Simulation summary

one-shot HSE06 on r2SCAN+rVV10 orbitals and geometries predicts that a free-standing (-111) film of 6 cation layers cut from monoclinic (P21/c) Hf0.5Zr0.5O2 (Hf and Zr in alternate planes, bare, doped with 2 Lu for Hf and 1 O vacancy per 44 Å² cell, dopants in the second cation layer) (remark: not checked against measurements; includes a move of the O vacancy to the surface) has a Lu substitution energy, bixbyite-structure Lu<sub>2</sub>O<sub>3</sub> consumed and monoclinic HfO<sub>2</sub> produced of 0.181 eV per Lu.